DFT results

With r2SCAN, we obtain for Rh2Zn [Fd-3m] (cell parameters taken from MgRh2) (remark: doubtful) a net magnetization of 0.18 μB per atom. Calculations on NiAuAg2 [R3m] with HSE06 (remark: doubtful) yield a net magnetization of 0.25 μB per atom. With r2SCAN, we obtain for V2GaInAs4 [Amm2] a net magnetization of 0.50 μB per atom. With TASK, we obtain for Ni3Rh5Ir [P31m] a net magnetization of 0.50 μB per atom. Calculations on AlCoIrTa [R3m] with PBEsol+SOC yield a net magnetization of 0.00 μB per atom. Calculations on WCr3Sb8 [P422] with r2SCAN+rVV10 yield a net magnetization of 0.79 μB per atom. Calculations on Pr2CaS3 [P-3m1] (cell parameters taken from CaLu2S3) with PBEsol yield a net magnetization of 0.75 μB per atom. Calculations on NiCoLa2O6 [R-3] with AM05 yield a net magnetization of 0.20 μB per atom. With LDA, we obtain for rhombohedral NiF3 [R-3c] a net magnetization of 0.25 μB per atom. Calculations on EuLaPo2 [P4/mmm] (sheared by +2.25% between the [001] and [100] axes) with PBEsol+SOC yield a net magnetization of 1.75 μB per atom. Calculations on AlNiRuMn [F-43m] (uniaxially strained by +1.5% along [001]) with r2SCAN yield a net magnetization of 1.02 μB per atom. Calculations on CrBa2SbSO5 [I4mm] with LAK yield a net magnetization of 0.30 μB per atom. Calculations on CrYF6 [R-3] (cell parameters taken from BiCrF6) with r2SCAN yield a net magnetization of 0.38 μB per atom. Calculations on MnMg3O4 [Pm-3m] with HSE06 yield a net magnetization of 0.00 μB per atom. Calculations on MgCeSn [I4/mmm] (+2% biaxial strain in the (100) plane) with r2SCAN yield a net magnetization of 0.39 μB per atom. With PBEsol, we obtain for FeRu2Nb [I4/mmm] a net magnetization of 1.13 μB per atom.